Simulation summary

When an O atom (bonded to 3 In; 3.36 Å from the defect) at interstitial H (charge -1; as H on metal; nearest metals Ga at 1.7 Å, Zn at 1.8 Å, Ga at 2.5 Å, In at 2.9 Å and In at 3.2 Å) in amorphous InGaZnO4 (cooled at 3 K/ps) is calculated with HSE06 on r2SCAN geometries (remark: such values missed their lab check; a learned potential made the glass; usually not the lowest form at this charge), the ¹⁷O QCC (C_Q) is 3.79 MHz.
We ran r2SCAN with semicore states on an O atom (bonded to 2 In and 2 Zn at 1.95 to 2.22 Å) in amorphous InGaZnO_x (In/Ga/Zn molar ratio 1/3/6) (melt-quench model no. 4, without defects) (remark: such values missed their lab check; a learned potential made the glass) and found that its ¹⁷O QCC (C_Q) is 1.98 MHz.
When an O atom (bonded to 3 Ga; 3.17 Å from the defect) at interstitial H (charge -1; as a hydroxyl; nearest metals Ga at 2.4 Å, Ga at 2.7 Å, Ga at 3.6 Å, Ga at 3.7 Å and Ga at 3.7 Å) in amorphous Ga2O3 is calculated with LAK on r2SCAN geometries (remark: such values missed their lab check; a learned potential made the glass; metals trap two of the electrons, and in HSE06 such forms are almost never as stable as charge +1), the ¹⁷O QCC (C_Q) is 4.93 MHz.
We ran LAK on r2SCAN geometries on an O atom (bonded to 2 In and 1 Ga; 3.18 Å from the defect) at an O vacancy holding one H (charge -1; as H on metal; the missing O was bonded to 3 In and 1 Zn; nearest metals In at 1.9 Å, In at 2.2 Å, In at 2.2 Å, In at 2.4 Å and Zn at 2.9 Å) in amorphous InGaZnO_x (In/Ga/Zn molar ratio 4/2/3) (remark: such values missed their lab check; a learned potential made the glass; it may ionize in a larger cell; metals trap two of the electrons, and in HSE06 such forms are almost never as stable as charge +1) and found that its ¹⁷O QCC (C_Q) is 3.58 MHz.